Simulation summary

When an extra O atom in amorphous Ta2N (in one cell, at the highest saddle of the easiest endless path, with nearby atoms Ta 1.98, Ta 1.99, Ta 2.20 Å away, without zero-point energy) is calculated with RPBE on rescaled r2SCAN geometries (remark: not checked against measurements; for H in metallic glasses such barriers are mostly above the measured ones; a learned potential made the glass), the per-atom activation energy of the permeation coefficient with spin-triplet O2 gas as the reference is -1.82 eV.

We ran r²SCAN on an additional H atom in a-Ir45Ta55 (in one cell, at the highest saddle of the easiest endless path, with nearby atoms Ir 1.70, Ta 1.86, Ta 1.86 Å away, without zero-point energy) (remark: this method missed its lab check on diffusion barriers; for H in metallic glasses such barriers are mostly above the measured ones; a learned potential made the glass) and found that its permeation activation energy EP per atom with respect to H2 gas is 0.52 eV and its activation energy for diffusion is 0.89 eV.

We ran PBEsol on rescaled r2SCAN geometries on an additional C atom in a-TiSi (mean of the supercells, without zero-point correction) (remark: not checked against measurements; for H in metallic glasses such barriers are mostly above the measured ones; a learned potential made the glass) and found that its activation energy of permeation (per atom, from diamond) is 1.47 eV and its activation energy for diffusion is 2.18 eV.

We ran r²SCAN on an extra O atom in amorphous W2N (mean over cells, without zero-point energy) (remark: not checked against measurements; a cell of the glass isn't fully settled; one hop may have a higher saddle; for H in metallic glasses such barriers are mostly above the measured ones; a learned potential made the glass) and found that its per-atom activation energy of the permeation coefficient with spin-triplet O2 gas as the reference is -0.47 eV and its activation energy for diffusion is 2.58 eV.

We ran r²SCAN on an additional O atom in a-WSi2 (mean of the supercells, without zero-point correction) (remark: not checked against measurements; for H in metallic glasses such barriers are mostly above the measured ones; a learned potential made the glass) and found that its per-atom activation energy of the permeation coefficient with spin-triplet O2 gas as the reference is -0.57 eV.

We ran r²SCAN on an extra N atom in amorphous Ta36Si14N50 (mean over cells, without zero-point energy) (remark: not checked against measurements; a saddle's energy may be too low, if the glass itself settled; a cell of the glass isn't fully settled; exchange with the host's own atoms wasn't searched, and may be easier; for H in metallic glasses such barriers are mostly above the measured ones; a learned potential made the glass) and found that its permeation activation energy EP per atom with respect to N2 gas is 1.05 eV.

We ran PBEsol on rescaled r2SCAN geometries on an extra O atom in amorphous Ta50C25N25 (in one cell, at the highest saddle of the easiest endless path, with nearby atoms Ta 2.04, Ta 2.08, Ta 2.09 Å away, without zero-point energy) (remark: not checked against measurements; for H in metallic glasses such barriers are mostly above the measured ones; a learned potential made the glass) and found that its per-atom activation energy of the permeation coefficient with spin-triplet O2 gas as the reference is -1.22 eV and its activation energy for diffusion is 2.49 eV.

We ran PBEsol on rescaled r2SCAN geometries on an additional O atom in a-Ta4N (in one cell, at the highest saddle of the easiest endless path, with nearby atoms Ta 2.02, Ta 2.05, Ta 2.08, Ta 2.09 Å away, without zero-point energy) (remark: not checked against measurements; for H in metallic glasses such barriers are mostly above the measured ones; a learned potential made the glass) and found that its per-atom activation energy of the permeation coefficient with spin-triplet O2 gas as the reference is -2.52 eV.

We ran PBEsol on rescaled r2SCAN geometries on an extra O atom in amorphous TiSi (in one cell, at the highest saddle of the easiest endless path, with nearby atoms Si 1.70, Ti 2.05, Ti 2.21, Ti 2.44 Å away, without zero-point energy) (remark: not checked against measurements; for H in metallic glasses such barriers are mostly above the measured ones; a learned potential made the glass) and found that its per-atom activation energy of the permeation coefficient with spin-triplet O2 gas as the reference is -1.94 eV.

When an additional O atom in a-Al60Ti40 (mean of the supercells, without zero-point correction) is calculated with PBEsol on rescaled r2SCAN geometries (remark: not checked against measurements; for H in metallic glasses such barriers are mostly above the measured ones; a learned potential made the glass), the per-atom activation energy of the permeation coefficient with spin-triplet O2 gas as the reference is -3.03 eV and the activation energy for diffusion is 1.82 eV.

We ran r²SCAN on an additional N atom in a-TiSi (in one cell, at the highest saddle of the easiest endless path, with nearby atoms Ti 1.93, Si 1.95, Si 2.01, Ti 2.02, Ti 2.04 Å away, without zero-point energy) (remark: not checked against measurements; for H in metallic glasses such barriers are mostly above the measured ones; a learned potential made the glass) and found that its permeation activation energy EP per atom with respect to N2 gas is 0.10 eV.

When an extra O atom in amorphous W2C (mean over cells, without zero-point energy) is calculated with RPBE on rescaled r2SCAN geometries (remark: not checked against measurements; an unconverged hop may be higher; for H in metallic glasses such barriers are mostly above the measured ones; a learned potential made the glass), the per-atom activation energy of the permeation coefficient with spin-triplet O2 gas as the reference is 0.74 eV and the activation energy for diffusion is 2.27 eV.

We ran RPBE on rescaled r2SCAN geometries on an extra O atom in amorphous TiN (mean over cells, without zero-point energy) (remark: not checked against measurements; leaves out a cell with no converged saddle; for H in metallic glasses such barriers are mostly above the measured ones; a learned potential made the glass) and found that its per-atom activation energy of the permeation coefficient with spin-triplet O2 gas as the reference is -0.96 eV.

When an additional O atom in a-Ta75Si25 (mean of the supercells, without zero-point correction) is calculated with RPBE on rescaled r2SCAN geometries (remark: not checked against measurements; for H in metallic glasses such barriers are mostly above the measured ones; a learned potential made the glass), the per-atom activation energy of the permeation coefficient with spin-triplet O2 gas as the reference is -1.51 eV.

When an additional C atom in a-WSi2 (in one cell, at the highest saddle of the easiest endless path, with nearby atoms W 1.95, W 1.97, W 2.24, W 2.38 Å away, without zero-point energy) is calculated with PBEsol on rescaled r2SCAN geometries (remark: not checked against measurements; for H in metallic glasses such barriers are mostly above the measured ones; a learned potential made the glass), the activation energy of permeation (per atom, from diamond) is 2.37 eV and the activation energy for diffusion is 1.66 eV.

When an additional O atom in a-W4N (one supercell, highest-energy transition state of the easiest percolating path, with W atoms at 1.91, 1.99 and 2.04 Å, ZPE not included) is calculated with r²SCAN (remark: not checked against measurements; for H in metallic glasses such barriers are mostly above the measured ones; a learned potential made the glass), the per-atom activation energy of the permeation coefficient with spin-triplet O2 gas as the reference is -0.56 eV and the activation energy for diffusion is 2.39 eV.